Computed values

Within r2SCAN ΔSCF on r2SCAN+rVV10 geometries, an O atom (in CHO2; bonded to C, and to Zn of the surface; one of 2 alike) of the adsorbed product of the step OH* + HCOOH → O2CH* + H2O on hydroxylated wurtzite ZnO(0001) with a bridging OH density of 5.6 × 10¹⁴ cm⁻² (adsorbed at a surface density of 0.92 × 10¹⁴ per cm²) (remark: the slab has an unscreened polarization field; the product may have lower forms) is found to have an O 1s final-state shift vs. the substrate line of 1.29 eV.